At the r²SCAN+rVV10 level, RbInTe [P63mc] shows a shear modulus of 8 GPa and a Young's modulus of 20 GPa.

According to DD-r²SCANH with spin-orbit coupling, triclinic AlGa3O6 [P-1] has an excess of the least direct gap over the band gap by DD-r2SCANH of 0.02 eV.

According to DFT (r2SCAN), orthorhombic Nb2AgSe4 [Pnma] has a bulk modulus of 56 GPa.

At the DFT (r2SCAN) level, rhombohedral Bi16LuGd15O48 [R3] shows a formation energy of -2.46 eV/atom.